Al(CH3CH(CH2)CH3)I2 adsorbed on Al-terminated θ-CuAl2(001) by RPBE//rev-vdW-DF2 (remark: the same calculation in rev-vdW-DF2 missed its lab check) → adsorption energy (negative if bound) -0.95 eV, formation energy (against Al(s), CH4(g), HI(g) and H2(g)) 0.28 eV
gaseous InHI2, name: hydridodiiodoindium by ωB97M-V//ωB97X-D3(BJ) (remark: not checked against measurements; probably a little low, as the bonds to iodine come out too short) → vertical electron affinity 0.63 eV, anion vertical detachment energy 2.68 eV
AlN (space group P63mc), WZ, (11-22)[11-2-3] shear loading, other σ_ij = 0 by r2SCAN → shortest Al-N distance (among the unstrained crystal's neighbours, at the highest stress) 1.88 Å, longest Al-N distance (among the unstrained crystal's neighbours, at the highest stress) 1.91 Å
β-Si3N4 (space group P63/m), vacancy of N next to a vacancy of Si, on the N site with 3 Si neighbours at a mean 1.73 Å, net spin 1 μB at charge 0 and 0 μB at charge -1, in a metastable form at charge -1 by HISS + one-dimensional multiphonon theory with HSE06 coupling (remark: from an extrapolated curve; other routes probably dominate; such values missed their lab check badly, and real capture can be far faster) → direct multiphonon capture cross-section at 300 K (hole capture at charge -1) 1.9e-18 cm²
wurtzite AlN with Sc on 33.3% of the cation sites, (0001) film at +1% biaxial strain, one quasi-random Al32Sc16N48 cell, lowest unconstrained path found for polarization reversal in 48 formula units by HSE06 on r2SCAN+rVV10 geometries → calculated band gap (at the transition state) 4.01 eV
CoBr(CO) + CO dissociation channel of the isolated CoBr(CO)2 molecule by r2SCAN-D4//ωB97X-D3(BJ) (remark: not checked against measurements) → bond dissociation energy at 0 K 1.29 eV
Mo2N (space group I41/amd), free-standing [001] nanowire (d = 0.59 nm), 18 atoms/cell, cell formula Mo12N6, 300 K, I ∥ wire axis by PBEsol on rescaled r2SCAN geometries (remark: not checked against measurements; gapped, so only thermal carriers conduct and the value is very unsure) → ballistic conductance 0.172 G₀, ballistic conductance per cross-sectional area 0.0497 ×10¹⁵ S/m², ratio to the bulk's ballistic conductance per area 0.0557, ratio to the bulk's conductivity (at the same constant relaxation time) 0.0262
gaseous nPrCHO, name: butanal by ωB97M-V//ωB97X-D3(BJ) → change in the cation's energy on relaxing from the neutral's geometry -0.12 eV
perovskite modification of SrTiO3, (110) film clamped to the lattice of SrNbO3, space group Cc, pseudocubic axes a ≤ b by LDA (remark: the same calculation in r2SCAN+rVV10 missed its lab check; the cell is polar, so this may be a frozen ferroelectric's response; its symmetry isn't settled; r2SCAN+rVV10 missed a lab check of how strain shifts anatase's soft mode; omits the quantum motion that keeps real SrTiO3 non-polar) → soft-mode frequency along a 95 cm-1, soft-mode frequency along b 95 cm-1, soft-mode frequency along c 61 cm-1, soft-mode share of the ionic permittivity along a 0.35, soft-mode share of the ionic permittivity along b 0.35, soft-mode share of the ionic permittivity along c 0.25
diamond cubic Si (space group Fd-3m), interstitial Os, charge +1, spin 1/2, about D2d symmetry, nucleus: Os with 10 Si at 2.45 to 2.75 Å, part of the defect and with the most spin by DD-PBE0 on HSE06 geometries (remark: sensitive to the k-mesh) → net spin on the atom (in its Voronoi cell) 0.370 electrons
Pd2Al3 (space group P-3m1), antisite disorder, long-range order parameter 0.00, where 1 is ordered and 0 random by r2SCAN on PBEsol geometries (remark: the lattice partly rebuilt itself on relaxing; a cell changed shape, which a film might not allow; not fully relaxed) → rough share of the projected density of states at the Fermi level (on Al) 25 %, rough share of the projected density of states at the Fermi level (on Pd) 75 %
chlorinated monoclinic HfO2(-111), with 2.3 terminal Cl and 6.9 bridging Cl per nm², (dimethylamino)trimethylsilane adsorbed, 1.31 nm² cell, gas at 10 Pa by transition-state theory on optB88-vdW//r2SCAN+rVV10 (remark: not checked against measurements; includes the strain of a crowded layer) → log10 of the equilibrium fractional coverage by the intact molecule, ignoring reactions (250 °C) -7.7
F-terminated α-quartz SiO2(0001) (9.7 F/nm²), etch step (*O)SiF3 + CF2(g) → SiF3-CF2-*O (CF2 inserting into the Si-O back bond; once the site has reacted with 1 HF), simulation box with 1.44 nm² in-plane area by HSE06-D3(BJ)//r2SCAN+rVV10 (remark: not checked against measurements) → adsorption energy before reaction (negative if bound) -0.19 eV, reaction energy (from the separated reactants to the product) -0.55 eV
the reaction BNB* → BN* + B* on Mo(110) by rev-vdW-DF2 (remark: this method missed its lab check) → activation barrier from the adsorbed reactant 1.14 eV
the reaction CH3C(CH2)CH3* → CH3C(CH)CH3* + H* on Ir(111) by harmonic transition-state theory on RPBE//rev-vdW-DF2 → log10 of the forward rate constant in s⁻¹ (200 °C) 10.2, log10 of the forward rate constant in s⁻¹ (300 °C) 10.7, log10 of the forward rate constant in s⁻¹ (400 °C) 11.0, log10 of the backward rate constant in s⁻¹ (300 °C, per site at unit coverages) 8.3, log10 of the reaction probability per collision from the gas (300 °C) -7.2
interstitial Al atom in phosphosilicate glass with P/Si ratio 1/8, charge: 0, configurational average over supercells by r2SCAN (remark: the glass is a bond-switching model; charge or spin leaves the guest in some cells) → Bader charge of Al (at the start of migration) 2.59 e, net spin moment (at the start of migration) 1 μB, distance from Al to its nearest atom (at the start of migration) 1.70 Å, strain energy of the glass (at the start of migration) 10.48 eV
Os (space group P63/mmc), silicon on an osmium site at an I2-type (0001) stacking fault by RPBE on r2SCAN geometries (remark: not checked against measurements; the reference site may not be converged) → segregation energy (on the site nearest the fault plane, negative if bound) -0.418 eV
sinoite (Si2ON2), aluminum at an interstitial site by r2SCAN (remark: the spin is unsure; a lower state may be missing) → unpaired electrons (charge +3) 0.0, unpaired electrons (charge +2) 1, unpaired electrons (charge +1) 0.0, unpaired electrons (charge -2) 1, unpaired electrons (charge -3) 0.0, local moment on the Al atom (charge +2, in its PAW sphere) 0.28 μB
Si0.5Ge0.5(100)-(2×1):H (one H per dimer atom), etch step (*Ge)2(*GeH)Si(OH) + H2O(g) + H2O(g) → (*Ge)(*GeH)Si(OH)2 + *GeH + H2O(g) (H2O breaking the Si-Ge back bond, with a second H2O as the proton's relay), site: Si, initial bonds: O 1.66 Å, Ge 2.39 Å, Ge 2.39 Å, Ge 2.46 Å, bond broken: 2.39 Å, cell area: 1.22 nm² by transition-state theory on HSE06-D3(BJ)//r2SCAN+rVV10 with a ωB97M-V cluster correction (remark: r2SCAN+rVV10 missed its lab check on barriers; one random arrangement of the alloy) → log10 of the rate constant of crossing the barrier in s⁻¹ (from the adsorbed state, 25 °C) -13.3, log10 of the rate constant of crossing the barrier in s⁻¹ (from the adsorbed state, 250 °C) -2.9, log10 of the rate constant of crossing the barrier in s⁻¹ (from the adsorbed state, 600 °C) 2.6
a-InGaZnO4 (cooling rate 3 K/ps), O atom (bonded to 2 Ga and 2 Zn; to 1 Ga and 2 Zn without the defect; 2.33 Å from the defect) at an O vacancy holding one H (charge +1; as H on metal; the missing O was bonded to 2 Ga and 2 Zn; nearest metals Zn at 1.6 Å, Zn at 2.2 Å, Ga at 2.3 Å, Ga at 2.6 Å and Ga at 3.5 Å) by HSE06 on r2SCAN geometries (remark: such values missed their lab check; a learned potential made the glass) → quadrupole coupling C_Q of ¹⁷O -1.32 MHz
c-[C(C(C)(CH3))CHCC(CH2)CHCH]* + O* → c-[C(C(C)(CH3))CCC(CH2)CHCH]* + OH* on Ru(0001) by rev-vdW-DF2 (remark: not checked against measurements) → reaction energy (each species adsorbed separately) 1.03 eV
interstitially incorporated C close to where the SiO2 film meets the 4H-SiC(11-20) substrate, in amorphous SiO2, 4.7 Å from interface 1, coordinated by 2 O and 1 Si in charge state +2 and by 1 O and 2 Si in charge state -2 by HSE06 (remark: one site in one model; this method missed its lab check) → isotropic C-13 hyperfine coupling of the atom with the most spin (charge state -1) 66.6 MHz
gas-phase dissociation Rh(allyl)(CO)⁺ → Rh(allyl) + CO⁺ by ωB97M-V//ωB97X-D3(BJ) (remark: not checked against measurements) → dissociation energy at 0 K 8.76 eV
scission of surface-bound BO into adsorbed B and O on the Si-terminated (011) plane of PtSi (Miller indices referred to axes with b < a < c) by harmonic transition-state theory on r2SCAN+rVV10//rev-vdW-DF2 (remark: the same calculation in rev-vdW-DF2 missed its lab check on barriers) → log10 of the forward rate constant in s⁻¹ (200 °C) -15.0, log10 of the forward rate constant in s⁻¹ (300 °C) -10.0, log10 of the forward rate constant in s⁻¹ (400 °C) -6.6
Si dangling bond (backed by two Ge and one O) with added S near the interface of HfO2/SiO2 on Si0.75Ge0.25(001) strained to Si, 0.4 Å deep in Si0.75Ge0.25 from interface 4, the bottom (001) face of Si0.75Ge0.25 in contact with SiO2 by HSE06 (remark: one site in one model) → net spin moment (charge state -1) 0.00 μB, length of the S atom's shortest bond, to Si (charge state -1) 2.029 Å, intrinsic atomic orbital (IAO) charge of the S atom (charge state -1) -0.66 e
aqueous speciation reaction [Mo(OH)4(H2O)2] + HF = [MoF(OH)3(H2O)2] + H2O by ωB97M-V/SMD//B3LYP-D4 with 12 explicit outer waters (remark: not checked against measurements, and ωB97M-V/SMD's mean absolute error on binding constants is 1.8 log units) → log10 of the equilibrium constant at 25 °C 3.8, standard Gibbs energy of reaction at 25 °C -21.9 kJ/mol
shorted metal-ferroelectric-metal structure of Pca2_1 Hf0.5Zr0.5O2(001) with W(110) as top and bottom electrodes, 8 cation planes thick, ordered alloy, bcc W strained to fit the film, abrupt single-domain model, polarization counted from cubic fluorite, with Y in place of all the outermost cations and 1/2 O removed for each outermost cation at its top interface, polarized away from the top interface, at the interface that the polarization points away from by r2SCAN+rVV10 (remark: not checked against measurements; the film reconstructed here) → areal density of contacts from the film's O to the electrode's W 12.6 per nm², shortest length of contacts from the film's O to the electrode's W 1.92 Å, mean length of contacts from the film's O to the electrode's W 2.15 Å, areal density of contacts from the film's Y to the electrode's W 30.3 per nm², shortest length of contacts from the film's Y to the electrode's W 3.10 Å, mean length of contacts from the film's Y to the electrode's W 3.67 Å
Cl + Tl system (two neutral atoms in free space), energy: CM frame, scattering: classical, potential: repulsive part, state: lowest found by scalar-relativistic Hartree-Fock (remark: not checked against measurements) → momentum-transfer cross section (at 100 eV) 4.59 Å², momentum-transfer cross section (at 300 eV) 2.79 Å², momentum-transfer cross section (at 1000 eV) 1.51 Å², momentum-transfer cross section (at 3000 eV) 0.770 Å²
a-In–Ga–Zn–O with cation ratio In:Ga:Zn = 2:1:3, In atom (bonded to 6 O; 2.73 Å from the defect) at interstitial H (charge -1; as a hydroxyl; nearest metals Zn at 2.3 Å, Zn at 2.4 Å, Zn at 2.5 Å, In at 2.5 Å and Zn at 2.7 Å) by r2SCAN (remark: not checked against measurements; a learned potential made the glass; it may ionize in a larger cell; metals trap two of the electrons, and in HSE06 such forms are almost never as stable as charge +1; includes a lasting rearrangement of the glass; without the cell's charged background, about 0.2 eV higher per unit of positive charge; with the core hole its sign may differ) → initial-state In 1s binding-energy shift (relative to its element's mean in the defect-free film) -0.73 eV, initial-state In 1s binding-energy shift (relative to the same atom without the defect) -0.06 eV
gaseous GeEt3, name: triethylgermanium by ωB97X-D3(BJ) → Hirshfeld charge on the Ge atom 0.26 e, Hirshfeld charge on each ethyl ligand -0.09 e, Hirshfeld spin population on the Ge atom 0.73, Hirshfeld spin population on each ethyl ligand 0.09
As dangling bond (backed by one Al, one Ga and one In) with added Cl near the interface of Al2O3 on As-terminated In0.5Ga0.5As(001), 0.8 Å deep in In0.5Ga0.5As, measured from interface 2, its As-terminated (001) bottom face adjoining Al2O3 by HISS (remark: one site in one model; the defect moves or rebonds away from this site; the site was built around H, so may be tight; a lower structure may be missing; the passivant doesn't stay bonded at the defect; not checked against measurements) → binding energy (positive if bound) relative to a free Cl atom (Fermi level at the VBM of In0.5Ga0.5As) 1.63 eV
pristine (0001) facet of α-phase Al2O3, F atom (in F4Mo; bonded to Mo, and to Al of the surface) of reacted MoF6 (split into F4Mo (on Al and O) and 2 × F (on Al)), coverage 0.73 × 10¹⁴ cm⁻² by PBEsol ΔSCF on r2SCAN+rVV10 geometries (remark: not checked against measurements; other products may be lower) → core-level F 1s binding-energy shift (relative to F bonded to Mo in gaseous MoF6) -2.06 eV